First-principles data

r2SCAN meta-GGA gives hexagonal MnFe$_{3}$ [P6$_{3}$/mmc] (remark: doubtful; without LO-TO splitting) a highest zone-center phonon frequency of 295 cm⁻¹.
DFT (PBEsol) predicts that monoclinic In$_{2}$Ga$_{2}$Sb$_{3}$As [Pm] (remark: without LO-TO splitting) has a highest zone-center phonon frequency of 224 cm⁻¹.